Computed values

PBEsol predicts that Ni substituting for Al in Nb2AlC MAX phase (P63/mmc) (1 in 8) (remark: doubtful) has a substitutional energy of 1.50 eV.
r²SCAN+D3(BJ) predicts that the Ca_Mg defect in Mg1 Rh1 Sb1 (F-43m) (on 1 of 8 sublattice sites) has a substitutional energy of -0.24 eV.